Simulation summary

Compound  Space group  Case  Method  Remark  Result
β-Ga2O3  C2/m  S substituting for O adjacent to an O-site vacancy (S(O)–V(O)), O sites: CN = 3 to Ga, d_avg = 1.91 Å, and CN = 3 to Ga, d_avg = 1.91 Å, M = 1 μB (q = +1), 0 μB (q = 0), metastable at q = 0  HISS  one charge is never the lowest (negative U); this method missed its lab check  charge-state transition level (+1/0) referenced to the VBM 3.68 eV; charge-state transition level (+1/0) under the CBM 1.71 eV
RuAl(110) at a terrace Br density of 1.0 per nm²  -  etch step *RuBr + *Br → RuBr2(g) (the Ru is an adatom, and takes Br from the terrace), lateral cell area of 1.00 nm²  rev-vdW-DF2//r²SCAN+rVV10  not checked against measurements; a higher saddle may lie on the way; its electronic state is in doubt; r2SCAN+rVV10's magnetism here may be an artefact  E_act 0.60 eV; transition-state energy relative to the adsorbed products 0.38 eV